Calculations on a neutral Se-on-P antisite in AlPSe3 in C2/m (30-atom cell, from the pure elements) with HSE06+D3(BJ) (remark: doubtful: it includes the strain energy of another functional's geometry) yield an energy of formation of 0.73 eV. Calculations on a neutral vacancy on the carbon sublattice (VC) (next to 6 Hf) in ZrHf3C2N2 in R3m (pure-element reservoirs, 32-atom supercell) with r2SCAN meta-GGA yield an energy of formation of 2.50 eV. With HSE06 hybrid DFT, we obtain for a neutral vacancy on the oxygen sublattice (VO) (site 3 of 3) in Gd2Si2O7 in C2/m (pure-element reservoirs, 33-atom supercell) (remark: doubtful: it includes the strain energy of another functional's geometry) an energy of formation of 6.20 eV. Calculations on a neutral Hf-on-Al antisite (site 2 of 2) in Sr3Al2Hf3O12 in R3 (40-atom cell, from the pure elements) with r2SCAN meta-GGA (remark: doubtful) yield an energy of formation of 0.65 eV.